## clean W(110), reaction Hf(NMe2)4 → C8H23HfN4* + H* (by C-H scission; Hf(NMe2)4 = tetrakis(dimethylamido)hafnium) at a full inhibitor layer of methanesulfonic acid (bound by MeSO3H → CH3SO3* + ½ H2; 6.1 per nm²), 1.48 nm² slab cell, gas phase at 10 Pa
transition-state theory on r2SCAN+rVV10 results
remark: not checked against measurements; a product has no bond to the surface, and might desorb; an inhibitor lifts off the surface, over an unknown barrier; an unconfirmed saddle; includes a rearrangement of the surface; the inhibitors move aside, over an unknown barrier; with estimated vibrations
log10(k_rev/s⁻¹) at 250 °C: 3.2